Simulation summary

1. strontium lanthanum gallium sulfide (Sr₂LaGaS₅) (Pnma, no. 62): r²SCAN V/N 24.6 A^3/atom
2. Nb₅CdGa₃ intermetallic (P6₃/mcm, no. 193): r²SCAN+rVV10 V/N 16.9 A^3/atom
3. Nb6Mn6BeSi3As2 (P21/m): r²SCAN V/N 14.2 A^3/atom
4. FeNi₄SbTe₂ (Pc, no. 7): r²SCAN V/N 18.6 A^3/atom
5. yttrium nickel boride (Y₇NiB₁₃) (P6̄, no. 174): r²SCAN V/N 12.5 A^3/atom
6. Pd₂Cu₁₂Bi₃ intermetallic (C2, no. 5), NM calculation: r²SCAN+rVV10 V/N 15.5 A^3/atom
7. scandium gallium nitride (ScGa₃N₄) (P3m1, no. 156): r²SCAN V/N 11.4 A^3/atom
8. Sr₃Co₂O₅Br₂ (C2, no. 5): r²SCAN+U+rVV10 V/N 18.7 A^3/atom